Simulation summary

Co(0001) with adsorbed CHCCHC; r2SCAN+rVV10//rev-vdW-DF2 (remark: the same calculation in rev-vdW-DF2 missed its lab check); formation energy referenced to gas-phase CH₄ and H₂: 5.53 eV
OH* on the Si-terminated RhSi(011) surface (MnP structure type, axes b < a < c); RPBE//rev-vdW-DF2 (remark: the same calculation in rev-vdW-DF2 missed its lab check); formation energy referenced to gas-phase H₂O and H₂: -0.95 eV
oxygen interstitial defect in a-In-Ga-O, In/Ga = 1/2, site forming a peroxide in charge state 0, one O bonded to Ga (1.95 Å) and In (2.25 Å), the other to Ga (1.97 Å) and In (2.30 Å), Fermi level at the CBM, relative to ½O₂; HSE06 (relaxed in HSE06) (remark: a learned potential made the glass; not checked against measurements, and a related check on crystals missed; one site in one model); E^f (q = 0): 0.97 eV
H2O impurity (one molecule, intact or as two OH) in amorphous 4:1:1 In-Ga-Zn oxide, at a site beside a void where it rests at charge 0 as two hydroxyls, with O bonded to Zn at 2.08 Å, In at 2.26 Å, In at 2.26 Å, and O bonded to In at 2.09 Å, In at 2.17 Å, Fermi level at the conduction band minimum, against water vapour; hybrid DFT (HSE06) (remark: a learned potential made the glass; not checked against measurements, and a related check on crystals missed; without dispersion; one site in one model); E^f (q = 0): -0.79 eV
adsorbed CCC on Al-terminated RuAl(100); rev-vdW-DF2 (remark: this method missed its lab check); formation energy referenced to gas-phase CH₄ and H₂: 6.39 eV
cyclo[CH2CH2CHCHCH] adsorbed on Si-terminated TaSi2(10-12); RPBE//rev-vdW-DF2 (remark: the same calculation in rev-vdW-DF2 missed its lab check); formation energy referenced to gas-phase CH₄ and H₂: 5.74 eV
Ru(0001) with adsorbed Al(CH₃)F; r2SCAN+rVV10//rev-vdW-DF2 (remark: the same calculation in rev-vdW-DF2 missed its lab check; some starts fell apart, so it may be short-lived); formation energy (reference phases: Al(s), CH₄(g), HF(g), H₂(g)): -2.57 eV
Ti(N(CH3)2)2(C2H5)Cl adsorbed on Al-terminated Al3Ti(110); r2SCAN+rVV10//rev-vdW-DF2 (remark: the same calculation in rev-vdW-DF2 missed its lab check); formation energy relative to Ti(s), CH₄(g), NH₃(g), HCl(g) and H₂(g): 1.11 eV